Simulation summary

When vanadium monoxide (#59) (temperature: 300) is calculated with r2SCAN+U, the 4-phonon to total scattering rate ratio τ_4ph⁻¹/τ_tot⁻¹ for heat-carrying modes (phonon BTE, r2SCAN+U, 300 K) is 5.9 %, the mean free path at which the normalized cumulative κ_ph reaches 0.5 at 300 K in r²SCAN+U BTE calculations is 70.4 nm and the gain in phonon thermal conductivity at 300 K with a single isotope per element (r2SCAN with a Hubbard U) is 0.1 %.
When NiSnB₂O₆ (#148) (temperature: 300) is calculated with r2SCAN+U, the 4-phonon to total scattering rate ratio τ_4ph⁻¹/τ_tot⁻¹ for heat-carrying modes (phonon BTE, r2SCAN+U, 300 K) is 3.1 %, the mean free path at which the normalized cumulative κ_ph reaches 0.5 at 300 K in r²SCAN+U BTE calculations is 64.1 nm and the gain in phonon thermal conductivity at 300 K with a single isotope per element (r2SCAN with a Hubbard U) is 4.3 %.
We ran r2SCAN+U on Mg6VO7 (R-3) (temperature: 300, grain: 20) and found that its 4-phonon to total scattering rate ratio τ_4ph⁻¹/τ_tot⁻¹ for heat-carrying modes (phonon BTE, r2SCAN+U, 300 K) is 6.3 % and its mean free path at which the normalized cumulative κ_ph reaches 0.5 at 300 K in r²SCAN+U BTE calculations is 49.6 nm.
We ran r2SCAN+U on K4Cu3O2(BO3) (P21/m) (temperature: 300) and found that its 4-phonon to total scattering rate ratio τ_4ph⁻¹/τ_tot⁻¹ for heat-carrying modes (phonon BTE, r2SCAN+U, 300 K) is 28.4 % and its mean free path at which the normalized cumulative κ_ph reaches 0.5 at 300 K in r²SCAN+U BTE calculations is 12.4 nm.
We ran r2SCAN+U on TaV3O6 (R3) (temperature: 300) and found that its 4-phonon to total scattering rate ratio τ_4ph⁻¹/τ_tot⁻¹ for heat-carrying modes (phonon BTE, r2SCAN+U, 300 K) is 2.2 %, its mean free path at which the normalized cumulative κ_ph reaches 0.5 at 300 K in r²SCAN+U BTE calculations is 119.7 nm and its gain in phonon thermal conductivity at 300 K with a single isotope per element (r2SCAN with a Hubbard U) is 0 %.
When Ti₄BiGd₃O₁₄ (#4) (temperature: 300) is calculated with r2SCAN+U, the 4-phonon to total scattering rate ratio τ_4ph⁻¹/τ_tot⁻¹ for heat-carrying modes (phonon BTE, r2SCAN+U, 300 K) is 6.5 % and the mean free path at which the normalized cumulative κ_ph reaches 0.5 at 300 K in r²SCAN+U BTE calculations is 44.0 nm.
We ran r2SCAN+U on Ca₂AgNi₂V₂O₁₂As (#14) (temperature: 300) and found that its 4-phonon to total scattering rate ratio τ_4ph⁻¹/τ_tot⁻¹ for heat-carrying modes (phonon BTE, r2SCAN+U, 300 K) is 13.0 % and its mean free path at which the normalized cumulative κ_ph reaches 0.5 at 300 K in r²SCAN+U BTE calculations is 6.1 nm.
We ran r2SCAN+U on Mg3NiO4 (Pm-3m) (temperature: 300) and found that its 4-phonon to total scattering rate ratio τ_4ph⁻¹/τ_tot⁻¹ for heat-carrying modes (phonon BTE, r2SCAN+U, 300 K) is 6.0 % and its mean free path at which the normalized cumulative κ_ph reaches 0.5 at 300 K in r²SCAN+U BTE calculations is 204.6 nm.